Calculated properties

We ran DFT-r2SCAN on hexagonal Ga2Zn3V8TiC4 [P-6m2] and found that its formation energy is -0.5 eV/atom.
We ran r²SCAN+rVV10 on a film of CuCl(110) (F-43m) on Ga2Se3(010) (Cc) and found that its work of separation is 0.828 J/m², its shortest distance across is 2.22 Å and its interface dipole is 0.544 eV.
We ran r²SCAN+rVV10 on a film of Sr2Ru3O10(10-1) (C2/m) on ScS(100) (Fm-3m), lattice match 2 and found that its work of separation is 4.91 J/m², its shortest distance across is 1.90 Å and its contact potential is 2.56 eV.
When Nb(110) on ZrO2(−111) (baddeleyite structure) is calculated with r²SCAN+rVV10, the spacing is 1.48 Å.
When a film of WC(10-10) (P-6m2) on InN(10-10) (P6_3mc) is calculated with r²SCAN+rVV10 (remark: this method failed a lab check: work of separation), the work of separation is 2.35 J/m².
When GaN/In0.0625Al0.9375N on In0.0625Ga0.9375N(0001) is calculated with HSE06 + spin-orbit coupling (remark: this method failed a lab check: barrier for holes), the hole barrier from the first layer into the second is 0.451 eV.
We ran dielectric-dependent PBE0 on Al2Zn2O5 in contact with GaN (remark: a learned potential made the glass) and found that its calculated insulator gap is 5.30 eV.
When the monolayer GeSe/In(101) interface is calculated with r²SCAN+rVV10, the unrelaxed work of separation is 0.544 J/m², the spacing is 3.13 Å, the work function of the contact is 3.93 eV and the change of vacuum level on adding the sheet is 0.208 eV.
We ran DFT-PBEsol on hexagonal BeHf3Sc3Ge2 [P-62m] and found that its shear modulus is 51 GPa and its Young's modulus is 130 GPa.
When NbP [I41md] is calculated with DFT-r2SCAN, the volume is 16 Å³/atom.
When Ba3As2O8(0001) (R-3m) covered by K2Te(111) (Fm-3m) is calculated with r²SCAN+rVV10 with HSE06 band edges, the valence offset (film less substrate) is 2.94 eV and the conduction offset (film less substrate) is -0.553 eV.
We ran r²SCAN+rVV10 on a film of Ni2Si(001) (Pnma) on GaSb(110) (F-43m) (remark: this method failed a lab check: work of separation) and found that its work of separation is 1.94 J/m².